Calculated properties

Calculations on the complex formed by a Sn-for-Si substitution and a Sn-for-Si substitution (SnSi–SnSi) in alpha-quartz SiO2 [P3_221] (charge state -1, total spin 1/2, approximate point group C1) with DFT-HSE06 (remark: a lower, rearranged state exists) yield a total net spin on oxygen atoms of 0.61 electrons, a total net spin on silicon atoms of 0.01 electrons and a total net spin on tin atoms of 0.38 electrons.